DFT results

We ran PET-OMat-S (machine-learned potential) on SnPtTa4Te12 (space group P-1) (remark: doubtful: it includes the strain energy of another functional's geometry) and found that its mixing enthalpy with respect to C2/m PtTa2Te6 and C2/m SnTa2Te6 is 4.255 meV atom⁻¹.